r²SCAN gives a N atom occupying an O lattice site complexed with a Hf atom occupying an Al lattice site in rhombohedral LaAlO<sub>3</sub> in R-3c, No. 167 (charge 0) (remark: such values missed their lab check) an O 1s ΔBE (initial state, defective minus perfect crystal, 4-atom average at 2.3 Å from the defect center) of 0.26 eV, an initial-state O 1s BE shift vs. pristine bulk (one atom, 3.1 Å from defect center) of 0.05 eV, an O 1s ΔBE (initial state, defective minus perfect crystal, 2-atom average at 3.4 Å from the defect center) of -0.04 eV and an O 1s ΔBE (initial state, defective minus perfect crystal, 2-atom average at 3.5 Å from the defect center) of -0.08 eV.
r²SCAN gives a Sr atom occupying a Zr lattice site complexed with a Ga atom occupying a Zr lattice site in baddeleyite (ZrO<sub>2</sub>) (charge -3) (remark: such values missed their lab check) an initial-state O 1s BE shift vs. pristine bulk (one atom, 1.0 Å from defect center) of -1.22 eV, an initial-state O 1s BE shift vs. pristine bulk (one atom, 2.2 Å from defect center) of -0.54 eV, an initial-state O 1s BE shift vs. pristine bulk (one atom, 2.3 Å from defect center) of -0.49 eV, an initial-state O 1s BE shift vs. pristine bulk (one atom, 2.6 Å from defect center) of -0.81 eV, an initial-state ΔE<sub>B</sub>(O 1s), defective minus perfect crystal, for a single atom 3.2 Å from the defect centre (lower signed value of 2 site types there) of -0.72 eV and an initial-state ΔE<sub>B</sub>(O 1s) w.r.t. perfect crystal (one atom at r = 3.2 Å from defect center, higher-valued of 2 site types at this r) of -0.66 eV.
r²SCAN predicts that an O monovacancy in ceria (CeO<sub>2</sub>) in Fm-3m, No. 225 (charge +2) (remark: such values missed their lab check) has an O 1s ΔBE (initial state, defective minus perfect crystal, 6-atom average at 2.5 Å from the defect center) of 0.27 eV and an O 1s ΔBE (initial state, defective minus perfect crystal, 6-atom average at 3.9 Å from the defect center) of 0.23 eV.
r²SCAN gives Al on Y's site next to a vacancy of O in cubic Y2O3 in Ia-3 (charge +2, on the Y site with 6 O at 2.25 to 2.33 Å) (remark: such values missed their lab check) an initial-state ΔE<sub>B</sub>(O 1s), defective minus perfect crystal, for a single atom 3.9 Å from the defect centre (lower signed value of 2 site types there) of 0.49 eV and a mean O 1s BE shift vs. defect-free bulk in the initial-state approximation (2 atoms 3.9 Å from the defect centre, higher-valued of 2 groups at this distance) of 0.74 eV.